r2SCAN predicts that CrCo2 (Cmcm) has a V/N of 11.6 Å³/atom. r2SCAN+rVV10 gives TaHSe2 (R3m) an in-plane (ab) hole effective mass of 0.81 m0 and an effective mass of holes in the c direction of 1.3 m0. r2SCAN+U shifted to the HSE06 gap predicts that vanadium dioxide (Pbca) has a calculated absorption onset relative to the band gap of 0.28 eV, an E_onset (direct absorption, α = 10/μm) of 2.25 eV, a direct contribution to the absorption coefficient at 589 nm of 0.66 per μm and an ideal solar cell efficiency η (thickness L = 0.5 μm, direct absorption) of 19.1 %. r2SCAN with spin–orbit coupling gives Ni2Fe3 (Immm) a spin contribution to the magnetization of 2.07 T. In experiments on Fe0.6Ni0.4 (alloy, L1_0, P4/mmm), the saturation magnetisation is 1.847 T (film). r2SCAN predicts that Cr2La2C2N (C2/m) has a V/N of 14.5 Å³/atom. r2SCAN gives Sr4MgPd (C2/c) a 4d orbital population per Pd atom (occupied states) of 9.7 and an EF-referenced center of mass of the occupied Pd 4d partial DOS of -2.82 eV. r2SCAN predicts that PdNiSc3 (P21/m) has a plasma frequency ωp of 2.39 eV, an rms electron group velocity at EF of 2.13 ×10⁵ m/s, a product of resistivity and mean free path of 20.0 ×10⁻¹⁶ Ω m², a plasma frequency along the direction where it is lowest of 1.92 eV, a maximum plasma frequency of 2.70 eV and an electrical resistivity times electron mean free path (ρ·λ) for transport along the best axis of 16.5 ×10⁻¹⁶ Ω m². HSE06 predicts that barium hafnium sulfide (R-3c) has a calculated direct band gap of 1.99 eV, a calculated energy gap including spin-orbit interaction of 1.90 eV and a calculated direct band gap with SOC of 1.90 eV.